Calculated properties

Within r2SCAN on HSE06 geometries, the Y-H pair (Y_Al–H_i) in wurtzite AlN (P63mc) (charge 0, spin 1/2, about Cs symmetry, nucleus: H with 2 Al at 2.00 Å, 4 N at 2.04 to 2.28 Å and 1 Y at 2.15 Å, part of the defect and with the most spin) (remark: this charge is never the stable one) is found to have an isotropic hyperfine constant a of the ¹H nucleus of 1082 MHz, an axial component b of the ¹H hyperfine tensor (with A∥ = a + 2b) of 2.23 MHz and a spin density integrated over the atom's Voronoi cell of 0.509 electrons. Within r2SCAN on HSE06 geometries, the C-H pair (C_Si–H_i) in 3C-SiC (3C polytype, charge 0, spin 1/2, about C3v symmetry, nucleus: H with 1 C at 1.09 Å, part of the defect, 1.65 Å from the atom with the most spin) is found to have an isotropic hyperfine constant a of the ¹H nucleus of -24.0 MHz, an axial component b of the ¹H hyperfine tensor (with A∥ = a + 2b) of 18.8 MHz and a spin density integrated over the atom's Voronoi cell of 0.040 electrons. The La-H pair (La_Zr–H_i) in zircon-type ZrSiO4 (charge +2, spin 1, about C1 symmetry, nucleus: H with 1 O at 0.99 Å and 1 La at 2.67 Å, part of the defect, 6.53 Å from the atom with the most spin) was studied in r2SCAN on HSE06 geometries (remark: the defect's images may have set the spin's place), where its isotropic hyperfine constant a of the ¹H nucleus equals -0.05 MHz, its axial component b of the ¹H hyperfine tensor (with A∥ = a + 2b) equals 0.20 MHz and its spin density integrated over the atom's Voronoi cell equals 0.000 electrons. Within PBEsol on HSE06 geometries, the N-H pair (N_O–H_i) in cubic Y2O3 (charge +1, spin 1/2, about C1 symmetry, nucleus: H with 1 N at 1.04 Å and 3 Y at 2.43 to 2.66 Å, part of the defect, 1.04 Å from the atom with the most spin) (remark: this charge is never the stable one) is found to have an isotropic hyperfine constant a of the ¹H nucleus of -30.9 MHz, an axial component b of the ¹H hyperfine tensor (with A∥ = a + 2b) of 20.0 MHz and a spin density integrated over the atom's Voronoi cell of 0.037 electrons. The Y-H pair (Y_Hf–H_i) in ferroelectric orthorhombic HfO2 (charge -1, spin 1/2, about C1 symmetry, nucleus: H with 1 O at 1.53 Å, 2 Hf at 2.18 to 2.39 Å and 1 Y at 2.39 Å, part of the defect and with the most spin) was studied in PBEsol on HSE06 geometries (remark: this charge is never the stable one; the electron may be partly the host's own), where its isotropic hyperfine constant a of the ¹H nucleus equals 682 MHz, its axial component b of the ¹H hyperfine tensor (with A∥ = a + 2b) equals 7.35 MHz and its spin density integrated over the atom's Voronoi cell equals 0.430 electrons.